When an O atom (bonded to 2 In, 1 Ga and 1 Zn; 3.83 Å from the defect) at interstitial H (charge -1; as H on metal; nearest metals Zn at 1.8 Å, In at 2.0 Å, Zn at 2.1 Å, Ga at 3.1 Å and Ga at 3.4 Å) in a-InGaZnO4 (cooling rate 3 K/ps) is calculated with HSE06 on r2SCAN geometries (remark: such values missed their lab check; a learned potential made the glass; usually not the lowest form at this charge; includes a lasting rearrangement of the glass; the sign means little, as η is near 1), the oxygen-17 quadrupolar coupling C_Q is -2.92 MHz.